Simulation summary

[LDA] orthorhombic FePtNi2 (Pmmm), -1.2% biaxial strain in the (001) plane: a-axis length = 2.551 Å, b-axis length = 3.432 Å, c lattice constant = 5.238 Å, ρ = 13.34 g/cm³, average nearest-neighbor distance = 2.457 Å, distance from platinum to the closest atom in its first coordination shell = 2.551 Å
[r²SCAN] orthorhombic NbW3C2N2 (Pmm2): average volume per atom = 10.5 Å³/atom